Calculated properties

compound & space group & system & functional & ΔH_f [eV per atom] & measured \\
\hline
Ba3Zn3Bi4 & Pnna & - & r2SCAN meta-GGA & -0.65 & - \\
TiRuS₃ & No. 148 & - & r2SCAN+rVV10 & -1.09 & - \\
BaN₂ & No. 139 & - & r2SCAN meta-GGA & -0.68 & BaN2 (C2/c): formation enthalpy -172 kJ/mol \\
V3O4 & I41md & - & r2SCAN meta-GGA & -2.52 & - \\
ScSiTe₃ & No. 148 & - & r2SCAN+rVV10 & -0.81 & - \\
Cu₃O₂(BO₃) & No. 14 & - & r2SCAN meta-GGA & -1.22 & - \\
Mg₅O₃Se₂ & No. 111 & - & r2SCAN+rVV10 & -2.26 & - \\
MnCoAs & No. 216 & - & r2SCAN meta-GGA & -0.25 & - \\
ScW & No. 129 & - & r2SCAN meta-GGA & 0.06 & - \\
LiYTeS & No. 156 & - & r2SCAN+rVV10 & -1.80 & - \\
TbZrVO₆ & No. 2 & non-spin-polarized & r2SCAN meta-GGA & -3.40 & - \\
Ta2O4Se & I41/amd & no spin & r2SCAN+rVV10 & -2.68 & - \\
Rb₂SiF₆ & No. 225 & - & r2SCAN+rVV10 & -3.46 & formation enthalpy -678.4 kcal/mol (298 K) \\
CuPdTe₃ & No. 156 & non-spin-polarized & r2SCAN+rVV10 & -0.18 & - \\
Pd₁₃Se₂ & No. 2 & - & r2SCAN meta-GGA & -0.08 & - \\
GeRuO₄ & No. 14 & - & r2SCAN meta-GGA & -1.50 & - \\
KCu₂Cl₄F & No. 14 & - & r2SCAN+rVV10 & -1.37 & - \\
AuGe₂BO₆ & No. 1 & non-spin-polarized & r2SCAN meta-GGA & -1.64 & - \\
In₄As₂S₃ & No. 9 & - & r2SCAN+rVV10 & -0.54 & - \\
In₂HfGeTe₆ & No. 147 & - & r2SCAN+rVV10 & -0.50 & - \\
Ag₁₀W₃O₁₄ & No. 3 & - & HSE06 hybrid DFT & -0.94 & - \\
Be₆In₅Al₇Si₆N₂₄ & No. 1 & - & r2SCAN meta-GGA & -1.14 & - \\
BaY₂WTe₆ & No. 11 & - & r2SCAN meta-GGA & -1.27 & - \\
AgGaAl₂ & No. 166 & - & r2SCAN meta-GGA & 0.02 & - \\
PdTaBO₆ & No. 14 & - & r2SCAN meta-GGA & -2.01 & - \\
(O2)2Al4(F2)F14 & Pm & - & r2SCAN+rVV10 & -2.61 & - \\
Zr₃CoZn & No. 99 & - & r2SCAN meta-GGA & -0.24 & - \\
Fe₂Pd₆B & No. 225 & - & r2SCAN meta-GGA & -0.17 & - \\
LaMnB & No. 129 & - & r2SCAN+rVV10 & -0.24 & - \\
PtCd₄ & No. 229 & non-spin-polarized & r2SCAN meta-GGA & -0.27 & - \\
W2RuC & P-6m2 & - & r2SCAN meta-GGA & -0.01 & - \\
La₅Th₈PuAm & No. 156 & - & r2SCAN meta-GGA & 0.01 & - \\